First-principles data

Calculations on barium magnesium tantalate in P-3m1 (at a pressure of 6 GPa) with DFT-HSE06 yield a relative volume change of -3.727 %.
With DFT-PBEsol, we obtain for AgAlMgSe$_3$ in Cm (uniaxial strain ε = -1% along [010]) a reciprocal of the direction-averaged inverse hole effective mass of 0.844 m_e, an energy difference ΔE with respect to the unstrained lattice of 0.403 meV per atom and a σ$_{uniaxial}$ (tensile > 0) of -0.492 GPa.
With HSE06+D3(BJ), we obtain for monoclinic carbon tetrabromide (at a pressure of 6 GPa) (remark: doubtful) a reciprocal of the direction-averaged inverse hole effective mass of 0.924 m_e.
With SevenNet-l3i5 (machine-learned potential), we obtain for Fe$_6$TaTi$_5$ in Immm a lowest optical-branch frequency at the BZ center (negative for an imaginary mode) of 97.71 cm⁻¹.
With DFT-r2SCAN, we obtain for Cu$_2$Pd$_4$SiY in R-3m ((0001) plane strained biaxially by +0.75%) a DOS near E$_F$ (about ±0.2 eV) of 0.444 states/eV per atom, an energy difference ΔE with respect to the unstrained lattice of 1.188 meV per atom and an average of the two in-plane principal stresses (tension taken as positive) of 1.605 GPa.
Calculations on cesium uranyl bromide in C2/m with DFT-r2SCAN yield a calculated minimum vertical band gap of 2.041 eV.
With MACE-MPA-0 (machine-learned potential), we obtain for As$_3$Co$_4$Eu in P4/mmm an elastic tensor component C$_{44}$ of 42.32 GPa, a Poisson's ratio (Voigt–Reuss–Hill average) of 0.310, an isotropic aggregate V$_P$ of 4.414 km/s, a transverse wave speed c$_T$ in a polycrystalline solid of 2.314 km/s and an elastic Debye temperature θ$_D$ of 305.6 K.
With DFT-r2SCAN, we obtain for AlGaGe$_2$Mn$_2$ in Imma (ferromagnetic) (remark: doubtful: it includes the strain energy of another functional's geometry) an E$_{form}$ of -0.1 eV atom⁻¹.